Simulation summary

At the DFT-r2SCAN level, Cs3NaPb2F9 (P-3m1) shows an electron occupation of the 2p subshell per fluorine atom of 5.7 and an occupied F 2p band center relative to the Fermi level of -3.44 eV.
At the DFT-r2SCAN level, monoclinic PdSc6P2Se3 (C2/m) shows an electron occupation of the 4p subshell per selenium atom of 4.8 and an occupied Se 4p band center relative to the Fermi level of -4.69 eV.
According to DFT-r2SCAN, Sr2MgAg2Zn (Ibam) has an electron occupation of the 4d subshell per silver atom of 9.9, an occupied Ag 4d band center relative to the Fermi level of -5.12 eV, an electron occupation of the 3d subshell per zinc atom of 10 and an occupied Zn 3d band center relative to the Fermi level of -7.45 eV.
According to DFT-r2SCAN, Hf5Ti5Si6 (Amm2) has an electron occupation of the 5d subshell per hafnium atom of 3.2, an occupied Hf 5d band center relative to the Fermi level of -2.24 eV, an electron occupation of the 3d subshell per titanium atom of 3.0, an occupied Ti 3d band center relative to the Fermi level of -1.62 eV, an electron occupation of the 3p subshell per silicon atom of 3.1 and an occupied Si 3p band center relative to the Fermi level of -3.12 eV.
According to DFT-r2SCAN, tetragonal ScRuRhSi2 (scandium ruthenium rhodium silicide) (I-4m2) has an electron occupation of the 3p subshell per silicon atom of 2.9 and an occupied Si 3p band center relative to the Fermi level of -3.99 eV.
According to DFT-r2SCAN, cubic Nd3Os4Ge13 (neodymium osmium germanide) (Pm-3n) has an electron occupation of the 5d subshell per neodymium atom of 2.2, an occupied Nd 5d band center relative to the Fermi level of -3.10 eV, an electron occupation of the 5d subshell per osmium atom of 7.2, an occupied Os 5d band center relative to the Fermi level of -2.74 eV, an electron occupation of the 4s subshell per germanium atom of 1.5 and an occupied Ge 4s band center relative to the Fermi level of -8.50 eV.
At the DFT-r2SCAN level, triclinic EuSe2O5 (P-1) shows an electron occupation of the 2p subshell per oxygen atom of 4.7 and an occupied O 2p band center relative to the Fermi level of -4.48 eV.
According to r2SCAN+U, Rb3Mg2PuCl9 (P-3m1) has an electron occupation of the 4p subshell per rubidium atom of 6.0, a band center ε_4p − E_VBM of occupied Rb states of -13.47 eV, an electron occupation of the 6d subshell per plutonium atom of 1.0, a band center ε_6d − E_VBM of occupied Pu states of -6.26 eV, an electron occupation of the 5f subshell per plutonium atom of 6.0 and a band center ε_5f − E_VBM of occupied Pu states of -0.38 eV.
At the r2SCAN+rVV10 level, monoclinic Ba6IrN (barium iridium nitride) (C2/m) shows an electron occupation of the 5p subshell per barium atom of 6.0, an occupied Ba 5p band center relative to the Fermi level of -14.06 eV, an electron occupation of the 5d subshell per iridium atom of 8.9, an occupied Ir 5d band center relative to the Fermi level of -1.97 eV, an electron occupation of the 2p subshell per nitrogen atom of 4.7 and an occupied N 2p band center relative to the Fermi level of -1.89 eV.
At the DFT-r2SCAN level, monoclinic WMgYNaO6 (P21) shows an electron occupation of the 4d subshell per yttrium atom of 1.1, a band center ε_4d − E_VBM of occupied Y states of -2.38 eV, an electron occupation of the 5d subshell per tungsten atom of 3.0, a band center ε_5d − E_VBM of occupied W states of -4.06 eV, an electron occupation of the 2p subshell per oxygen atom of 5.0 and a band center ε_2p − E_VBM of occupied O states of -1.95 eV.
At the DFT-r2SCAN level, orthorhombic Nb-Mo-Rh-Ir compound NbMoRhIr (Pmmm) shows an electron occupation of the 5d subshell per iridium atom of 7.8 and an occupied Ir 5d band center relative to the Fermi level of -3.26 eV.
At the DFT-r2SCAN level, Ag5Au5In (P-1) shows an electron occupation of the 5p subshell per indium atom of 2.5 and an occupied In 5p band center relative to the Fermi level of -3.55 eV.